Calculated properties

[r2SCAN+rVV10] trigonal Sc2MoO6 in #150: bulk modulus K = 170 GPa
[r2SCAN meta-GGA] Ba3Tc2O8 in R-3m: bulk modulus K = 75 GPa
[r2SCAN meta-GGA] monoclinic Sn3WO6 in #15: bulk modulus K = 18 GPa
[r2SCAN meta-GGA] Y6AgS4 in Cmcm: bulk modulus K = 84 GPa
[r2SCAN meta-GGA] Zr3TiN4 in R-3m: bulk modulus K = 266 GPa
[r2SCAN meta-GGA] orthorhombic Y2Cu3 in #64: bulk modulus K = 84 GPa
[r2SCAN+U] Sc7V9O24 in P1: bulk modulus K = 196 GPa
[r2SCAN meta-GGA] CaHf3N4 in P63/mmc: bulk modulus K = 222 GPa
[r2SCAN meta-GGA] orthorhombic Ti3MoGa2 in #65: bulk modulus K = 149 GPa
[r2SCAN meta-GGA] NdTaO4 in C2/c: bulk modulus K = 148 GPa
[r2SCAN+rVV10] rhombohedral Li3YS3 in #148: bulk modulus K = 51 GPa
[r2SCAN meta-GGA] rhombohedral ZrNb3C4 in #166: bulk modulus K = 291 GPa
[r2SCAN meta-GGA] Ca2B2O5 in P212121: bulk modulus K = 92 GPa
[r2SCAN+rVV10] AuSe2 in P21/m: bulk modulus K = 38 GPa
[r2SCAN meta-GGA] tetragonal Ag2BeGeS4 in #82: bulk modulus K = 71 GPa
[r2SCAN meta-GGA] orthorhombic CrFe2B4 in #71: bulk modulus K = 247 GPa